Simulation summary

With DD-PBE0 on HSE06 geometries, we obtain for a Mo dopant on a Ga site (MoGa) in wurtzite GaN (charge +1, spin 1, about C3v symmetry, nucleus: Ga with 4 N at 1.94 to 1.98 Å, 3.27 Å from the atom with the most spin, mean of 3 alike) (remark: the isotropic part lacks core polarization) a ⁶⁹Ga isotropic hyperfine coupling of 33.8 MHz and a ⁶⁹Ga anisotropic hyperfine parameter b (A∥ = a + 2b) of 2.21 MHz. With HSE06, we obtain for the complex formed by a N dopant on an As site and H at an interstitial site (N_{As}–Hᵢ) in zinc-blende AsGa (charge 0, spin 1/2, about C3v symmetry, nucleus: Ga with 1 H at 2.19 Å and 3 As at 2.43 Å, with the most spin) (remark: the isotropic part lacks core polarization) a ⁶⁹Ga isotropic hyperfine coupling of 1227 MHz and a ⁶⁹Ga anisotropic hyperfine parameter b (A∥ = a + 2b) of 100 MHz. Calculations on the complex formed by a Fe dopant on a Ga site and a Zn dopant on a Ga site (FeGa–ZnGa) in monoclinic Ga₂O₃ (charge +1, spin 3/2, on the Ga site with 4 O at a mean 1.84 Å and the Ga site with 6 O at a mean 2.00 Å, about C1 symmetry, nucleus: Ga with 6 O at 1.91 to 2.11 Å, 3.09 Å from the atom with the most spin) with DD-PBE0 on HSE06 geometries (remark: the ground state is unsure; the isotropic part lacks core polarization) yield a ⁶⁹Ga isotropic hyperfine coupling of 8.83 MHz and a ⁶⁹Ga anisotropic hyperfine parameter b (A∥ = a + 2b) of 1.08 MHz. With HSE06, we obtain for the complex formed by a Ga dopant on an Al site and a Li dopant on an Al site (GaAl–LiAl) in wurtzite AlN (charge +1, spin 3/2, about Cs symmetry, nucleus: Ga with 4 N at 1.92 to 1.96 Å, part of the defect, 3.8 Å from the atom with the most spin) (remark: the isotropic part lacks core polarization) a ⁶⁹Ga isotropic hyperfine coupling of -32.3 MHz and a ⁶⁹Ga anisotropic hyperfine parameter b (A∥ = a + 2b) of 1.54 MHz. Calculations on the complex formed by a Ga dopant on a Hf site and the O vacancy (GaHf–VO) in ordered Hf₀.₅Zr₀.₅O₂ [Pc] (polar orthorhombic phase, Hf and Zr in alternate (001) planes, charge 0, spin 1/2, on the O site with 2 Hf and 1 Zr at a mean 2.11 Å, about C1 symmetry, nucleus: Ga with 5 O at 1.99 to 2.27 Å, part of the defect and with the most spin) with r2SCAN on HSE06 geometries (remark: this charge is never the stable one; the isotropic part lacks core polarization; in a test radical the isotropic part was over 25% off the all-electron value) yield a ⁶⁹Ga isotropic hyperfine coupling of 3387 MHz and a ⁶⁹Ga anisotropic hyperfine parameter b (A∥ = a + 2b) of 48.6 MHz.